First-principles data

Q: What does rev-vdW-DF2 give for rhombohedral HfZr2S3Se3 (R3, #146) (remark: doubtful: it includes the strain energy of another functional's geometry)?
A: The formation enthalpy is -1.53 eV/atom.

Task: estimate the r²SCAN result for RbGaBiH (P3m1).
Answer: formation enthalpy -0.35 eV/atom

Q: What does SCAN+rVV10 give for tetragonal ZrIn2Al (I4/mmm, #139) (remark: doubtful: it includes the strain energy of another functional's geometry)?
A: The formation enthalpy is -0.41 eV/atom.

Q: What does GGA-PBEsol give for tetragonal Fe2IrAl3 (P4/mmm, #123)?
A: The formation enthalpy is -0.56 eV/atom.

Q: What does r²SCAN give for cubic RhPdCuIn (F-43m, #216)?
A: The formation enthalpy is -0.35 eV/atom.

Task: estimate the HSE result for orthorhombic ScHfAg (Pnma, #62) (remark: doubtful: it includes the strain energy of another functional's geometry).
Answer: formation enthalpy -0.08 eV/atom

Q: What does SevenNet-l3i5+D3(BJ) (machine-learned potential) give for hexagonal Li2CO3 (P63/mmc, #194)?
A: The formation enthalpy is -1.82 eV/atom.
As measured, Li2CO3 (C2/c) has a formation enthalpy of -2.1003 eV/atom (298 K).

Q: What does GGA-PBEsol give for monoclinic GaAl4P4As (Cm, #8)?
A: The formation enthalpy is -0.51 eV/atom.

Q: What does SOGGA give for Co2Pt2Ni4Si3Ge (I4mm) (remark: doubtful: it includes the strain energy of another functional's geometry)?
A: The formation enthalpy is -0.54 eV/atom.

Q: What does PET-OMat-S (machine-learned potential) give for tetragonal FeCo2Pt (P4mm, #99)?
A: The formation enthalpy is -0.06 eV/atom.

Task: estimate the r²SCAN result for ScMo2Al2In2 (Imm2).
Answer: formation enthalpy -0.16 eV/atom

Q: What does MACE-MPA-0 (machine-learned potential) give for orthorhombic Sr3Hf2O7 (Ccce, #68)?
A: The formation enthalpy is -3.43 eV/atom.